We ran HSE06 hybrid DFT on Al on La's site next to Al on La's site in hexagonal La2O3 (P-3m1) (charge +1, spin 1/2, about C1 symmetry, nucleus: La with 7 O at 2.35 to 2.81 Å, 2.81 Å from the atom with the most spin, mean of 2 alike) (remark: the isotropic part lacks core polarization) and found that its isotropic ¹³⁹La hyperfine coupling a is -11.1 MHz and its axial ¹³⁹La hyperfine coupling b (A∥ = a + 2b) is -1.06 MHz.